BaSr5Ni2O8 [C2, #5] was studied in SOGGA, where its largest spin moment on one atom equals 1.252 μB and its energy of mixing from Ba3NiO4 and Sr3NiO4 in the R-3c structure equals 8.850 meV/atom.

BaFeTeO6 [P312, #149] was studied in PBEsol+U, where its largest spin moment on one atom equals 3.844 μB.

Ba3IrO6 [C2/m, #12] was studied in PBEsol+SOC (remark: not the ground state), where its largest spin moment on one atom equals 1.173 μB and its largest orbital moment on one atom, in size equals 0.110 μB.

Within rMS-RPBEl, Mn2VO4 [C2/m, #12] (remark: not the ground state) is found to have a largest spin moment on one atom of 4.304 μB.

SrMoF6 [P312] (-0.8% biaxial strain in the (11-20) plane) was studied in BLYP, where its largest spin moment on one atom equals 1.063 μB.

Mg3Mn3Se4Te2 [P3m1, #156] was studied in HSE06 hybrid DFT (remark: not the ground state), where its largest spin moment on one atom equals 4.602 μB.

As measured, Mn2GeS4 (orthorhombic, Pnma) has an ordered moment of 4.7 μB (for Mn, 4.2 K). Within PBEsol+SOC, Mn2GeS4 [I-42m, #121] is found to have a largest spin moment on one atom of 3.794 μB and a largest orbital moment on one atom, in size of 0.004 μB.

Within optB88-vdW, V2Se2BrCl [Pm, #6] is found to have a largest spin moment on one atom of 1.944 μB.